Calculated properties

Calculations on AlPt12Zr3 [P4/mmm, #123] with DFT-r2SCAN yield an absorption of a small sphere in water (400 to 700 nm) of 7.8 μm²/μm³ and an absorption of a small sphere in water (700 to 1350 nm) of 2.0 μm²/μm³.
Calculations on CuGe3La2 [P-6m2, #187] with DFT-r2SCAN yield a formation energy of -0.75 eV per atom.
Calculations on Au2MgSr2 [Immm, #71] with DFT-r2SCAN yield an interband ε2 (3 eV) of 4.1 and an interband ε2 (5 eV) of 3.7.
With DFT-r2SCAN, we obtain for Al2Au4CuZn [R-3m, #166] a width of hyperbolic range of 0.00 eV and a mean interband ε2 from 800 to 2500 nm of 13.
With DFT-r2SCAN, we obtain for CLa2Mo2Si2 [C2/m, #12] a mean Bader basin volume (La) of 21.5 Å³, a mean Bader basin volume (Mo) of 17.9 Å³, a mean Bader basin volume (Si) of 21.8 Å³ and a mean Bader basin volume (C) of 14.3 Å³.
With DFT-HSE06, we obtain for Cl8FeTl5 [F-43m, #216] a calculated band gap of 2.23 eV.
Calculations on La3Ni7Ga2 [R-3m] with DFT-r2SCAN yield a states at the Fermi level of 0.46 per eV per atom.
Calculations on Mn(CO3)2 (manganese(IV) carbonate) [P2_1/c, #14] with r2SCAN+U yield an elastic constant (C11) of 206 GPa, an elastic constant (C12) of 26.1 GPa, an elastic constant (C13) of 30.2 GPa, an elastic constant (C22) of 42.6 GPa, an elastic constant (C23) of 52.4 GPa and an elastic constant (C33) of 142 GPa.